First-principles data

amorphous Ga2O3, one triplet O2 molecule, at one cell's bottleneck, centred 1.44 Å from the nearest atom of the undisturbed glass, closest contact O to Ga 2.16 Å
functional: rev-vdW-DF2 on r2SCAN+rVV10 geometries
remark: not checked against measurements; a learned potential made the glass; bonds of the glass change; the search can miss sites where the gas takes an electron or reacts; the gas only turns or shifts at the saddle; the gas is partly an ion, which semilocal DFT favours; some of the gas's spin passes to the glass; the barrier is only a lower bound for its path; a lower path may be missing
overall permeation barrier along the optimal minimum-energy path (MEP) through the glass, referenced to the isolated gas species: 3.52 eV
Ea for diffusion (highest transition state on the easiest route through the glass vs. the most stable site): 3.38 eV

non-crystalline ZrO2, one triplet O2 molecule, bottleneck of one cell, d(center–nearest atom) = 0.95 Å in the unperturbed host, guest–host d_min = 2.18 Å for O···Zr
functional: r2SCAN on r2SCAN+rVV10 geometries
remark: not checked against measurements; a learned potential made the glass; bonds of the glass change; the search can miss sites where the gas takes an electron or reacts; for the intact gas, which may also react with the glass; the gas reacts beyond the saddle; a structure isn't fully relaxed; the gas is partly an ion, which semilocal DFT favours; some of the gas's spin passes to the glass; the top is approximate, as no saddle converged
overall permeation barrier along the optimal minimum-energy path (MEP) through the glass, referenced to the isolated gas species: 3.41 eV
Ea for diffusion (highest transition state on the easiest route through the glass vs. the most stable site): 2.28 eV